{"compound": "ordered GeSe₀.₇₅S₀.₂₅", "space_group": "P1̄", "system": "point defect Zr_Ge, an ordered alloy, on the 2i site with 1 S + 2 Se neighbours at a mean 2.53 Å", "method": "r2SCAN+rVV10 with HSE06 band edges", "remark": "a lower state may be missing; a further charge may be stable", "highest stable charge [e]": 2, "lowest stable charge [e]": 0.00}
{"compound": "Cl adsorbed on clean Ni(111), coverage 1.6 nm⁻²", "system": "removal of one surface atom as Ni(g), 0.62 nm² cell", "method": "rev-vdW-DF2//r2SCAN+rVV10", "remark": "not checked against measurements; an upper bound; its electronic state is in doubt", "removal energy (at the easiest site found, with any ligands taken from the surface) [eV]": 5.80}
{"compound": "low-density non-crystalline SiO₂", "system": "reaction Si-O + HF → Si-F + H-O of one molecule with one Si-O bond, at one 1.63 Å bond picked for a low product, with the attacked Si bonded to 4 O, and the leaving O to 2 Si at an angle of 160° to the bond", "method": "r2SCAN+rVV10", "remark": "this method missed its lab check on reaction energies; the glass is a bond-switching model", "reaction energy (from the free gas and the empty glass, negative if favourable) [eV]": -0.91}
{"compound": "gas-phase reaction Ga(NHtBu)3 → Ga(NHtBu)2 + NHtBu", "method": "a collision-limit estimate on ωB97M(2)//PBE0-D3(BJ)", "remark": "not checked against measurements", "log10 of an upper bound on the high-pressure rate constant in s⁻¹ (200 °C)": -17.8, "log10 of an upper bound on the high-pressure rate constant in s⁻¹ (300 °C)": -11.0, "log10 of an upper bound on the high-pressure rate constant in s⁻¹ (400 °C)": -6.3}
{"compound": "amorphous In-Ga-Zn oxide (In:Ga:Zn = 1:1:4)", "system": "O atom (bonded to 4 Zn; 2.48 Å from the defect) at an O vacancy (charge +2; the missing O was bonded to 1 In and 3 Zn; nearest metals Zn at 1.9 Å, Zn at 2.1 Å, In at 2.2 Å, Zn at 2.5 Å and Zn at 3.6 Å)", "method": "HSE06 on r2SCAN geometries", "remark": "such values missed their lab check; a learned potential made the glass", "quadrupole coupling C_Q of ¹⁷O [MHz]": 1.93}
{"compound": "an isolated pair of neutral Te and Bi atoms", "system": "lowest electronic state found, the interaction energy over the bare nuclei's repulsion", "method": "scalar-relativistic r2SCAN", "remark": "not checked against measurements; lacks spin-orbit coupling, which matters here", "screening function (1.2 Å apart)": 0.00313, "screening function (1.3 Å apart)": 0.00224, "screening function (1.4 Å apart)": 0.00162, "screening function (1.5 Å apart)": 0.00117, "screening function (1.6 Å apart)": 0.000829, "screening function (1.8 Å apart)": 0.000385}
{"compound": "the reaction SiI3CH3* → SiI2CH3* + I* on Si-terminated PtSi(011) (axes b < a < c)", "method": "harmonic transition-state theory on optB88-vdW//rev-vdW-DF2", "remark": "the same calculation in rev-vdW-DF2 missed its lab check on barriers", "log10 of the forward rate constant in s⁻¹ (200 °C)": 10.8, "log10 of the forward rate constant in s⁻¹ (300 °C)": 11.2, "log10 of the forward rate constant in s⁻¹ (400 °C)": 11.5, "log10 of the backward rate constant in s⁻¹ (300 °C, per site at unit coverages)": -2.3, "log10 of the reaction probability per collision from the gas (300 °C)": -0.1}
{"compound": "fluorinated (1̄11) surface of monoclinic HfO₂ with 18.3 F atoms per nm²", "system": "ligand transfer F* + SiCl4 → Cl* + SiFCl3, which hands Cl to a top Hf atom (originally bonded to 5 F and 3 O), 1.31 nm² cell", "method": "RPBE//r2SCAN+rVV10", "remark": "r2SCAN+rVV10 missed its lab check on barriers; other bonds change too; the product has a lower form; the starting site has a lower form; the surface is metastable, as it has a lower form", "overall barrier (largest rise from any state to a later one, desorption included) [eV]": 1.97}
{"compound": "gas-phase reaction Mo(cyclo[CH2CHCHCHCHCHCH])(CO)2 + cyclo[NHSiH2NHSiH2] → MoH(cyclo[CH2CHCHCHCHCHCH])(cyclo[NSiH2NHSiH2])(CO)2", "system": "second reactant: a molecular model of a silazane ring of two Si; surface modeled: silicon nitride", "method": "r2SCAN-D4//ωB97X-D3(BJ)", "remark": "not checked against measurements; a structure keeps a stray imaginary mode", "activation enthalpy at 298 K (from separated reactants, singlet path) [kJ/mol]": -11.7}
{"compound": "wurtzite AlN with Sc on 41.7% of the cation sites", "system": "stress-free, one quasi-random Al28Sc20N48 cell, uniform polarization reversal through the layered hexagonal structure", "method": "LDA", "remark": "the same calculation in r2SCAN+rVV10 missed its lab check; probably an upper bound; real films switch at far lower fields", "intrinsic coercive field from the path's steepest slope (forward) [MV/cm]": 3.6, "intrinsic coercive field from the path's steepest slope (backward) [MV/cm]": 3.7}
{"compound": "hydroxylated m-ZrO₂(1̄11) with 4.5 bridging OH/nm²", "system": "reaction Ru(tmm)(CO)3 → Ru(tmm)(CO)2* + CO (Ru(tmm)(CO)3 = tricarbonyl(trimethylenemethane)ruthenium) at a full inhibitor layer of aniline (bound by aniline + OH* → C6H6N* + H2O; 2.3 per nm²), less one molecule per cell,, 1.33 nm² cell", "method": "HSE06-D3(BJ)//r2SCAN+rVV10", "remark": "not checked against measurements", "reaction energy (from the separated reactants to the adsorbed products) [eV]": 0.07, "reaction energy (from the separated reactants to the separated products) [eV]": -0.04}
{"compound": "atomic H adsorbed on hydroxylated rutile SnO2(110), with 4.7 terminal OH and 4.7 bridging OH per nm²", "system": "coverage 0.78 per nm²", "method": "r2SCAN+rVV10", "remark": "a self-trapped state could be lower; the gap nearly closes, so it's sensitive to the cell and method; a bond of the surface opens", "net Bader charge on the adsorbate [e]": 0.60, "vacuum level shift on adsorption [eV]": -0.96, "magnitude of the adsorbate's Hirshfeld spin moment [μB]": 0.00}
{"compound": "perovskite CaTiO3", "system": "(110) film clamped to the lattice of SrRuO3, space group Pna21, pseudocubic axes a ≤ b", "method": "PBEsol", "remark": "not checked against measurements", "mean polar displacement of Ti along a [Å]": 0.000, "mean polar displacement of Ti along b [Å]": 0.000, "mean polar displacement of Ti along c [Å]": 0.122}
{"compound": "Si-I", "system": "Cᵢ–Au_Si pair, charge 0, spin 3/2, about Cs symmetry, nucleus: C with 3 Si at 1.81 to 1.83 Å, part of the defect and with the most spin", "method": "r2SCAN on HSE06 geometries", "remark": "a state with opposed spins is lower; the ground state is unsure; in a test radical the isotropic part was over 25% off the all-electron value", "isotropic ¹³C hyperfine coupling a [MHz]": 34.8, "axial ¹³C hyperfine coupling b (A∥ = a + 2b) [MHz]": 16.6}
{"compound": "β-Si3N4(0001) with 6.0 F and 6.0 NH per nm², after adsorbing 5.3 HF per nm²", "system": "1.50 nm² cell", "method": "r2SCAN+rVV10", "remark": "a rebuilt layer, which a real surface needn't reach; from a provisional projection", "mean F-Si ICOHP (added F bonded to 1 Si) [eV]": -8.90, "mean F-Si bond order ICOBI (added F bonded to 1 Si)": 0.66}
{"compound": "am-InGaZnO₄", "system": "Ga atom (bonded to 4 O; 2.35 Å from the defect) at interstitial H (charge +1; as a hydroxyl; nearest metals Ga at 2.4 Å, Zn at 2.5 Å, In at 2.7 Å, Ga at 2.8 Å and In at 3.1 Å)", "method": "r²SCAN", "remark": "such values missed their lab check; a learned potential made the glass", "quadrupole coupling C_Q of ⁷¹Ga [MHz]": 22.3, "field-gradient asymmetry η": 0.71}
{"compound": "one added water molecule (whole or as two hydroxyls) in amorphous Ga-Zn oxide (Ga:Zn = 2:1)", "system": "at a site beside a void where it rests at charge 0 as two hydroxyls, with O bonded to Ga at 1.87 Å, Zn at 2.06 Å, and O bonded to Ga at 1.88 Å, Zn at 2.05 Å", "method": "HSE06", "remark": "a learned potential made the glass; not checked against measurements, and a related check on crystals missed; one site in one model", "energy as two hydroxyls less that as the whole molecule [eV]": -0.15}
{"compound": "trigonal YOF", "system": "point defect C_O", "method": "HSE06", "remark": "a further charge may be stable", "highest stable charge [e]": 6, "lowest stable charge [e]": -2}
{"compound": "layer of C adatoms on the (0001) surface of Ru", "system": "1.02 nm² cell", "method": "r2SCAN+rVV10//rev-vdW-DF2", "mean formation energy per adsorbate (13.8 per nm², against CH4(g) and H2(g)) [eV]": 2.57, "mean formation energy per adsorbate (15.7 per nm², against CH4(g) and H2(g)) [eV]": 2.83}
{"compound": "gaseous GeCl2⁻", "system": "doublet, anion of: germanium dichloride", "method": "ωB97X-D3(BJ)", "harmonic wavenumber (mode 1 of 3 in ascending order) [cm-1]": 127, "harmonic wavenumber (mode 2 of 3 in ascending order) [cm-1]": 288, "harmonic wavenumber (mode 3 of 3 in ascending order) [cm-1]": 321}
{"compound": "amorphous In-Ga-Zn oxide (In:Ga:Zn = 1:3:6)", "system": "O atom (bonded to 1 In, 1 Ga and 2 Zn at 1.81 to 2.49 Å), defect-free, quenched sample 4", "method": "r²SCAN", "remark": "such values missed their lab check; a learned potential made the glass", "quadrupole coupling C_Q of ¹⁷O [MHz]": -2.07, "field-gradient asymmetry η": 0.47}
{"compound": "clean W(110) surface", "system": "N atom (in C6H18N3Ti; bonded to 2 C and Ti, and to W of the surface; one of 2 alike) of the adsorbed product of the step Ti(NMe2)4 → Ti(NMe2)3* + NMe2*, coverage 0.88 per nm²", "method": "RPBE ΔSCF on r2SCAN+rVV10 geometries", "remark": "its lab check passed, but had no case like this; the product may have lower forms", "core-level N 1s binding energy (from the Fermi level, calibrated to one measured line) [eV]": 398.47}
{"compound": "P at the fcc Cu Σ5 (310)[001] symmetric tilt GB", "system": "substituting for Cu 1.6 Å from the boundary plane, one solute atom per 0.81 nm²", "method": "r²SCAN", "remark": "this method missed its lab check", "segregation energy from a substitutional site in bulk Cu (negative if bound) [eV]": -0.29}
{"compound": "CHC adsorbed on the silicon-terminated (021) face of the C49 polymorph of TiSi₂ (a axis shortest, b axis longest)", "method": "rev-vdW-DF2", "remark": "this method missed its lab check", "formation energy (against CH4(g) and H2(g)) [eV]": 2.59}
{"compound": "RuAl", "space_group": "Pm-3m", "system": "Ta on Ru's site", "method": "r²SCAN", "relaxation volume (216-site supercell) [Å³]": 7.3, "distance from the defect atom to the nearest Al atom [Å]": 2.77, "Bader charge of the Ta defect atom [e]": 0.79}
{"compound": "zinc-blende GaP", "space_group": "F4̄3m", "system": "Zn_Ga–O_P pair, charge 0, C3v symmetry, local vibrational mode: the 2nd highest of 2, in a phonon gap", "method": "HSE06 at r2SCAN's lattice", "remark": "its lab check passed, but had no case like this", "harmonic wavenumber (64-site cell, one k-point) [cm-1]": 284}
{"compound": "gaseous TeBr", "system": "name: tellurium monobromide", "method": "binary-encounter-Bethe (BEB) theory on Hartree-Fock orbitals with an ωB97M-V threshold", "remark": "not checked against measurements", "total electron-impact ionization cross section at 70 eV [Å²]": 9.08, "total electron-impact ionization cross section at 100 eV [Å²]": 8.29, "total electron-impact ionization cross section at 200 eV [Å²]": 6.00, "total electron-impact ionization cross section at 500 eV [Å²]": 3.28, "total electron-impact ionization cross section at 1000 eV [Å²]": 1.93}
{"compound": "B2 ScRh", "space_group": "Pm3̄m", "system": "r2SCAN structure", "method": "r2SCAN + spin-orbit coupling + Boltzmann transport with a constant relaxation time", "remark": "the same calculation in r2SCAN missed its lab check on Hall coefficients for a constant mean free path", "ordinary weak-field Hall coefficient at 295 K (negative if electron-like) [×10⁻¹⁰ m³/C]": 4.22}
{"compound": "diffusion of the Co self-interstitial along the coincidence interface of Si-terminated CoSi2(111) with β-Si3N4(0001)", "system": "matched at 4:1 surface cells, rotated by 0°, Si3N4 strained by -1.2% and -1.2%", "method": "PBEsol", "remark": "the same calculation in r2SCAN missed its lab check; an idealized interface; not relaxed in its magnetic state", "migration barrier (along [-101]) [eV]": 2.45, "migration barrier (along [1-21]) [eV]": 2.45, "migration barrier in the easiest direction minus the bulk's [eV]": -0.14, "migration barrier in the easiest direction minus the bulk's, plus the segregation energy [eV]": 0.03}
{"compound": "bixbyite In₂O₃", "system": "point defect Ni_In, on the 8a site with 6 O neighbours at a mean 2.18 Å", "method": "r2SCAN with HSE06 band edges", "remark": "such peaks were too low in GaN; this method missed its lab check on levels", "emission peak if radiative (hole capture at charge 0) [eV]": 0.98}
{"compound": "a single Pt adatom on TiN(111), with a full layer of O in the places of the next N", "system": "unreacted with the surface", "method": "PBEsol", "remark": "the same calculation in r2SCAN+rVV10 missed its lab check; rests on an intact structure that is metastable against reacting with the surface; the program warned about an electronic state; an idealized termination", "binding energy against the free atom (positive if bound) [eV]": 2.03}
{"compound": "gaseous NbO(NH2)", "system": "name: amidooxoniobium", "method": "ωB97M-V without VV10//ωB97X-D3(BJ)", "remark": "not checked against measurements", "mean static electronic polarizability [Å³]": 11.7}